First-principles data

Formula; Case; Theory; TS Si···H distance (bond cleavage) [Å]; TS imaginary mode frequency with a frozen slab (absolute value) [cm⁻¹]; net Bader charge of the adsorbate at the transition state [e]; Change in forward activation energy on including zero-point energy [eV]
the reaction Si2H6* → SiH3SiH2* + H* on Ni/Si-terminated NiSi(111) precovered with 2.6 Si per nm²; 1.16 nm² cell; rev-vdW-DF2; 1.70; 93; -0.04; -0.03